Calculations on Ga on Zr's site next to Sr on Zr's site in monoclinic ZrO2 in P21/c with HSE06 (remark: the host may rearrange around Ga_Zr–Sr_Zr(0); the host may rearrange around Sr_Zr(0)) yield an E_bind (positive if bound) for neutral pair from neutral constituents of 1.27 eV. With r2SCAN, we obtain for a defect pair of a vacant O site and H in an interstitial position (Va_O–H_i) in quartz (silicon(IV) oxide) in P3221 an E_bind (positive if bound) for Va_O^{×} + H_i^{•} → (Va_O-H_i)^{•} of 0.95 eV and an E_bind (positive if bound) for Va_O^{×} + H_i′ → (Va_O-H_i)′ of 0.71 eV. With PBE0, we obtain for a defect pair of Ge replacing Al and Ge replacing Al (Ge_Al–Ge_Al) in α-aluminium oxide in R-3c an E_bind (positive if bound) for Ge_Al^{•} + Ge_Al^{•} → (Ge_Al-Ge_Al)^{••} of -0.42 eV, an E_bind (positive if bound) for Ge_Al′ + Ge_Al^{•} → (Ge_Al-Ge_Al)^{×} of 0.67 eV and an E_bind (positive if bound) for Ge_Al′ + Ge_Al′ → (Ge_Al-Ge_Al)′′ of -0.24 eV. With PBE0, we obtain for Sc on Hf's site next to Y on Hf's site in HfO2 in Pca21 an E_bind (positive if bound) for Sc_Hf′ + Y_Hf′ → (Sc_Hf-Y_Hf)′′ of -0.13 eV. Calculations on a defect pair of Li replacing Ga and H in an interstitial position (Li_Ga–H_i) in β-gallia in C2/m with r2SCAN yield an E_bind (positive if bound) for Li_Ga^{×} + H_i^{•} → (Li_Ga-H_i)^{•} of 0.88 eV, an E_bind (positive if bound) for Li_Ga′ + H_i^{•} → (Li_Ga-H_i)^{×} of 1.16 eV and an E_bind (positive if bound) for Li_Ga′′ + H_i^{•} → (Li_Ga-H_i)′ of 1.40 eV. With HSE06, we obtain for a defect pair of Ga replacing Si and Ga replacing Si (Ga_Si–Ga_Si) in zinc-blende Si0.5Ge0.5 in F-43m (ordered alloy structure) an E_bind (positive if bound) for Fermi level at the valence band maximum of 0.10 eV, an E_bind (positive if bound) for Fermi level in the middle of the gap of -0.31 eV, an E_bind (positive if bound) for Fermi level at the conduction band minimum of -0.31 eV and an E_bind (positive if bound) for neutral pair from neutral constituents of 0.10 eV. Calculations on a defect pair of Mg replacing Ga and Sn replacing Ga (Mg_Ga–Sn_Ga) in wurtzite gallium mononitride in P63mc with r2SCAN yield an E_bind (positive if bound) for Mg_Ga′ + Sn_Ga^{•} → (Mg_Ga-Sn_Ga)^{×} of 0.48 eV. With HSE06, we obtain for a defect pair of Sr replacing Hf and Ta replacing Hf (Sr_Hf–Ta_Hf) in ordered Hf0.5Zr0.5O2 in Pc (ordered alloy structure) (remark: the host may rearrange around Sr_Hf–Ta_Hf(+2); the host may rearrange around Sr_Hf(+1)) an E_bind (positive if bound) for Sr_Hf^{•} + Ta_Hf^{•} → (Sr_Hf-Ta_Hf)^{••} of 0.13 eV. With HSE06, we obtain for a defect pair of N replacing C and Sc replacing Si (N_C–Sc_Si) in 4H-carborundum an E_bind (positive if bound) for Fermi level at the valence band maximum of 0.99 eV, an E_bind (positive if bound) for Fermi level in the middle of the gap of 1.46 eV, an E_bind (positive if bound) for Fermi level at the conduction band minimum of 1.46 eV and an E_bind (positive if bound) for neutral pair from neutral constituents of 4.13 eV. With HSE06, we obtain for a defect pair of S replacing N and a native N interstitial (S_N–N_i) in wurtzite aluminium nitride (remark: the host may rearrange around S_N–N_i(+2)) an E_bind (positive if bound) for S_N^{•} + N_i^{•} → (S_N-N_i)^{••} of -1.29 eV. With HSE06, we obtain for Li on Zn's site next to Sn on Zn's site in wurtzite ZnO in P63mc (remark: Li_Zn probably holds its hole too weakly here) an E_bind (positive if bound) for Fermi level in the middle of the gap of 1.11 eV and an E_bind (positive if bound) for Fermi level at the conduction band minimum of 0.89 eV. With r2SCAN, we obtain for Ga on Si's site next to Zn on Si's site in diamond cubic Si in Fd-3m an E_bind (positive if bound) for Ga_Si′ + Zn_Si^{•} → (Ga_Si-Zn_Si)^{×} of 0.88 eV and an E_bind (positive if bound) for Ga_Si′ + Zn_Si^{×} → (Ga_Si-Zn_Si)′ of 0.69 eV. Calculations on O on F's site next to interstitial F in CaF2 in Fm-3m with r2SCAN yield an E_bind (positive if bound) for O_F^{×} + F_i′ → (O_F-F_i)′ of 0.25 eV.